Calculations on a vacuum-separated ZrO2 (100) slab containing 6 cation layers and constructed from the monoclinic structure (space group P21/c) (pristine surfaces, 2D lattice optimized, areas of the initial as-cut cell) with one-shot HSE06 on r2SCAN+rVV10 orbitals and geometries (remark: not checked against measurements) yield an E_surf (mean of both faces) of 1.62 J/m2 and a relative energy with the bulk monoclinic (P21/c) phase set to zero of 466.1 meV per cation.
Calculations on an O atom (bonded to 1 Ga and 3 Zn; 2.88 Å from the defect) at interstitial H (charge -1; as H on metal; nearest metals Zn at 1.6 Å, Zn at 1.8 Å, Zn at 2.6 Å, Ga at 2.9 Å and Zn at 3.2 Å) in amorphous Ga-Zn oxide (Ga:Zn = 1:5) with LAK on r2SCAN geometries (remark: such values missed their lab check; a learned potential made the glass; usually not the lowest form at this charge) yield a ¹⁷O quadrupole coupling constant (C_Q) of -2.33 MHz.
Calculations on the gas-phase dissociation Pd(OH) → Pd + OH with CCSD(T)//ωB97X-D3(BJ) (remark: not checked against measurements) yield a 0 K bond dissociation energy of 2.34 eV.
With r2SCAN+rVV10, we obtain for Pca21-phase ZrO2 with germanium on 3.12% of its cation sites and charge-uncompensated vacancies on 3.12% of its O sites (stress-free, Zr31GeO62 SQS supercell, one configuration) a V per cation of 33.98 Å3 and a d_polar, anion average, referenced to fluorite sites of 0.262 Å.